{"compound": "the reaction COH* → CO* + H* on Co/Si-terminated CoSi2(110)", "method": "harmonic transition-state theory on rev-vdW-DF2", "remark": "this method missed its lab check on barriers", "log10(k1/s⁻¹), forward step, T = 200 °C": 7.9, "log10(k1/s⁻¹), forward step, T = 300 °C": 8.8, "log10(k1/s⁻¹), forward step, T = 400 °C": 9.5, "log10 of the reverse rate constant in s⁻¹ at 300 °C, per site at unit coverages": -3.4}
{"compound": "reaction Ru(C6H6)* + O* → Ru(cyclo[CCHCHCHCHCH])* + OH* on Ru(0001)", "method": "harmonic transition-state theory on RPBE//rev-vdW-DF2", "200 °C forward rate constant per site at unit coverages, log10(k/s⁻¹)": -7.4, "300 °C forward rate constant per site at unit coverages, log10(k/s⁻¹)": -3.9, "400 °C forward rate constant per site at unit coverages, log10(k/s⁻¹)": -1.5, "log10 of the reverse rate constant in s⁻¹ at 300 °C, per site at unit coverages": 7.3}
{"compound": "reaction Ru(Me-amd)2(CO)2* → Ru(CH3NC(CH3)NCH2)(Me-amd)(CO)2* + H* on Ru/Si-terminated CsCl-type RuSi(110)", "system": "Me-amd: N,N'-dimethylacetamidinate", "method": "harmonic transition-state theory on r2SCAN+rVV10//rev-vdW-DF2", "remark": "the same calculation in rev-vdW-DF2 missed its lab check on barriers; no saddle, and the path may rise further", "log10(k1/s⁻¹), forward step, T = 200 °C": 5.8, "log10(k1/s⁻¹), forward step, T = 300 °C": 7.0, "log10(k1/s⁻¹), forward step, T = 400 °C": 7.8, "log10 of the reverse rate constant in s⁻¹ at 300 °C, per site at unit coverages": -5.0, "log10 of the reactive sticking probability at 300 °C": -2.7}
{"compound": "splitting of chemisorbed CH3C(O)CHC(CH2)O into adsorbed CH3CCHC(CH2)O and an oxygen adatom on Al-terminated θ-CuAl2(001)", "method": "harmonic transition-state theory on optB88-vdW//rev-vdW-DF2", "remark": "the same calculation in rev-vdW-DF2 missed its lab check on barriers", "log10(k1/s⁻¹), forward step, T = 200 °C": 11.4, "log10(k1/s⁻¹), forward step, T = 300 °C": 11.8, "log10(k1/s⁻¹), forward step, T = 400 °C": 12.0, "log10 of the reverse rate constant in s⁻¹ at 300 °C, per site at unit coverages": 0.8}
{"compound": "C-Si bond scission in adsorbed SiC to give C* + Si* on Al/Sc-terminated Al3Sc(111)", "method": "harmonic transition-state theory on RPBE//rev-vdW-DF2", "log10(k1/s⁻¹), forward step, T = 200 °C": 4.5, "log10(k1/s⁻¹), forward step, T = 300 °C": 5.9, "log10(k1/s⁻¹), forward step, T = 400 °C": 6.9}
{"compound": "the reaction CH3N(CH2)NH2* → CH3N(CH)NH2* + H* on W(110)", "method": "harmonic transition-state theory on RPBE//rev-vdW-DF2", "log10(k1/s⁻¹), forward step, T = 200 °C": 9.4, "log10(k1/s⁻¹), forward step, T = 300 °C": 10.1, "log10(k1/s⁻¹), forward step, T = 400 °C": 10.6, "log10 of the reverse rate constant in s⁻¹ at 300 °C, per site at unit coverages": 2.8}
{"compound": "loss of one H atom from adsorbed CH3OH to the Co/Si-terminated CoSi(100) surface, leaving CH3O* and H*", "method": "harmonic transition-state theory on r2SCAN+rVV10//rev-vdW-DF2", "remark": "the same calculation in rev-vdW-DF2 missed its lab check on barriers; the slab's lower magnetic state isn't used", "log10(k1/s⁻¹), forward step, T = 200 °C": 5.4, "log10(k1/s⁻¹), forward step, T = 300 °C": 6.6, "log10(k1/s⁻¹), forward step, T = 400 °C": 7.5, "log10 of the reactive sticking probability at 300 °C": -1.4}
{"compound": "reaction Ir(MeCp)(chd)* + O* → Ir(cyclo[C(CH2)CHCHCHCH])(chd)* + OH* on Ir(111)", "system": "chd: 1,3-cyclohexadiene", "method": "harmonic transition-state theory on r2SCAN+rVV10//rev-vdW-DF2", "remark": "the same calculation in rev-vdW-DF2 missed its lab check on barriers", "200 °C forward rate constant per site at unit coverages, log10(k/s⁻¹)": 2.2, "300 °C forward rate constant per site at unit coverages, log10(k/s⁻¹)": 4.1, "400 °C forward rate constant per site at unit coverages, log10(k/s⁻¹)": 5.4, "log10 of the reverse rate constant in s⁻¹ at 300 °C, per site at unit coverages": -19.1}
{"compound": "reaction AlH(N(CH3)2)2* → Al(N(CH3)2)2* + H* on Al/Rh-terminated RhAl(110)", "method": "harmonic transition-state theory on rev-vdW-DF2", "remark": "this method missed its lab check on barriers", "log10(k1/s⁻¹), forward step, T = 200 °C": 12.7, "log10(k1/s⁻¹), forward step, T = 300 °C": 13.0, "log10(k1/s⁻¹), forward step, T = 400 °C": 13.1, "log10 of the reverse rate constant in s⁻¹ at 300 °C, per site at unit coverages": 13.1, "log10 of the reactive sticking probability at 300 °C": 0.0}
{"compound": "TaN(10-11) surface reaction Ta(NH2)I* → Ta(NH2)* + I* (ε phase, N-terminated slab)", "method": "harmonic transition-state theory on RPBE//rev-vdW-DF2", "log10(k1/s⁻¹), forward step, T = 200 °C": 8.5, "log10(k1/s⁻¹), forward step, T = 300 °C": 9.3, "log10(k1/s⁻¹), forward step, T = 400 °C": 9.8, "log10 of the reverse rate constant in s⁻¹ at 300 °C, per site at unit coverages": 11.6}
{"compound": "the reaction cod* + O* → cyclo[CH2CH2CHCHCH2CHCHCH]* + OH* on Rh(211)", "system": "cod: 1,5-cyclooctadiene", "method": "harmonic transition-state theory on RPBE//rev-vdW-DF2", "200 °C forward rate constant per site at unit coverages, log10(k/s⁻¹)": -3.8, "300 °C forward rate constant per site at unit coverages, log10(k/s⁻¹)": -0.9, "400 °C forward rate constant per site at unit coverages, log10(k/s⁻¹)": 1.2, "log10 of the reverse rate constant in s⁻¹ at 300 °C, per site at unit coverages": -3.3}
{"compound": "adsorbed TaI2 + adsorbed H → adsorbed TaI + adsorbed HI on Si-terminated TaSi2(10-12)", "method": "harmonic transition-state theory on rev-vdW-DF2", "remark": "this method missed its lab check on barriers; the surface itself rearranges", "200 °C forward rate constant per site at unit coverages, log10(k/s⁻¹)": -3.8, "300 °C forward rate constant per site at unit coverages, log10(k/s⁻¹)": -0.8, "400 °C forward rate constant per site at unit coverages, log10(k/s⁻¹)": 1.3}